MACE-MPA-0 (machine-learned potential) run on orthorhombic SnCdCu2S2Se2 (No. 42), Ga replacing Sn, 1 in 4 finished: substitution energy = -0.62 eV
BEEF-vdW run on orthorhombic AuMg2Sr (110) surface (No. 63), 16.4 Å film (remark: doubtful) finished: density of states within about 0.2 eV of the Fermi level = 0.674 states/eV per atom
r²SCAN run on Cs5CuSb2 (R-3m) finished: volume = 44.8 Å³/atom
r²SCAN run on tetragonal ordered MgSe0.5Te0.5 (No. 123) finished: lattice constant a = 4.057 Å, lattice constant c = 5.718 Å
N12-SX run on orthorhombic MgSrBaAs2 (100) surface (No. 36), 9.0 Å film finished: calculated band gap = 1.16 eV
r2SCAN+SOC run on tetragonal W2B (ditungsten boride) (No. 140), Al replacing W, 1 in 16 finished: density of states within about 0.4 eV of the Fermi level = 0.429 states/eV per atom
PBEsol+DMFT run on SrCoGe2 (R-3m), (11-20) surface, 8.0 Å film finished: largest lasting moment of a d shell in the paramagnet = 0.580 μB, largest instantaneous moment of a d shell = 1.459 μB, mass enhancement of the quasiparticles = 1.500
GGA-PBEsol run on triclinic Hg4Au3AgSe4 (No. 2) finished: density = 9.827 g/cm³, mean distance to the nearest neighbour = 2.478 Å, lattice constant a = 6.254 Å, lattice constant b = 7.003 Å, lattice constant c = 7.531 Å, mean distance from Se to its 3 nearest neighbours = 2.482 Å
DFT-LDA run on orthorhombic Au3Ni13 (No. 38) finished: density of states within about 0.4 eV of the Fermi level = 1.544 states/eV per atom, largest spin moment on one atom = 0.617 μB
r2SCAN+SOC run on hexagonal In3Rh2Sc3 (10-10) surface (No. 189), 12.8 Å film (remark: doubtful) finished: density of states within about 0.2 eV of the Fermi level = 0.594 states/eV per atom
rev-vdW-DF2 run on NbW3S7Se (Cm) finished: volume = 18.4 Å³/atom
GGA-PBEsol run on monoclinic PdNi3Y4Si2 (No. 8) finished: formation energy = -0.75 eV/atom
GGA-PBEsol run on monoclinic Y4SeS3Te2 (No. 5) finished: mean electronic relative permittivity = 7.462, long-wavelength refractive index (mean over directions) = 2.732
r²SCAN run on cubic Li3TaO4 (lithium orthotantalate) (No. 217), neutral Li vacancy, 32-atom cell finished: net spin moment of the cell = 1 μB, largest spin moment on one atom = 0.141 μB
r²SCAN run on Y3WO7 (C2221), neutral W vacancy, 44-atom cell, from the pure elements finished: formation energy = 5.94 eV
PET-OMAD-S (machine-learned potential) run on hexagonal Sn3InAu2 (No. 187), neutral In on the Au site (next to 1 Au, 1 In and 6 Sn), 36-atom cell, from the pure elements finished: formation energy = 0.75 eV